Calculated properties

cubic CuZn (Pm-3m, #221), under (112)[-1-11] shear, all other stress components relaxed by r2SCAN meta-GGA -> small-strain shear modulus 11.8 GPa
hexagonal MoP (P-6m2, #187), WC structure, sheared on the (10-10) plane in the [-12-10] direction, all other stresses zero by r2SCAN meta-GGA -> small-strain shear modulus 122 GPa
orthorhombic HfSi₂ (Cmcm, #63), C49 (axes c < a < b), (010)-plane shear along [100], relaxed shear with all other stresses zero by r2SCAN meta-GGA -> small-strain shear modulus 119 GPa